tetragonal (P42/nmc) ZrO2 with La on 3.12% of the cation sites, Ga on 3.12% of the cation sites and compensating vacancies on 1.56% of the O sites, stress-free, one quasi-random Zr30LaGaO63 cell / DFT-PBEsol (remark: not checked against measurements) / average ion-clamped dielectric constant ε$_{∞}$: 5.51
isolated V⁰–Tl⁰ atom pair, lowest state found, referenced to the free atoms / scalar-relativistic MP2 (remark: not checked against measurements; lacks spin-orbit coupling, which matters here) / E$_{int}$ at R = 1 Å: 180.6 eV / E$_{int}$ at R = 1.1 Å: 118.9 eV / E$_{int}$ at R = 1.2 Å: 79.65 eV / E$_{int}$ at R = 1.3 Å: 53.67 eV / E$_{int}$ at R = 1.4 Å: 36.13 eV / E$_{int}$ at R = 1.5 Å: 24.35 eV
baddeleyite (zirconia), Li$_{\mathrm{Zr}}$, μ$_{tot}$(q = -1) = 0 μB, μ$_{tot}$(q = -2) = 1 μB / DFT-HSE06 (remark: one charge is never the lowest (negative U); one vibration describes it poorly; from an extrapolated curve; such values missed their lab check) / S$_{HR}$ in charge state -1, from the geometry of charge state -2: 30 / S$_{HR}$ in charge state -2, from the geometry of charge state -1: 100
(101) surface of α-cristobalite SiO$_{2}$ with a single-silanol density of 4.9 nm⁻², surface O atom (bonded to Si, and to Mg of the adsorbate; 0.3 Å below the adsorbate-free surface's top heavy atom) beside the adsorbed product of the step O-Mg(C5H5)* + NH3 → O-Mg(NH2)* + CpH (earlier: MgCp2 binds at O-H and loses Cp as CpH), adsorption density 0.61 nm⁻² / PBEsol ΔSCF on r2SCAN+rVV10 geometries (remark: its lab check passed, but had no case like this; the product may have lower forms) / O 1s XPS binding energy referred to the vacuum level of the surface before adsorption and calibrated to a single measured peak: 536.41 eV / binding energy offset of the oxygen 1s photoemission peak from the substrate's own peak: -1.53 eV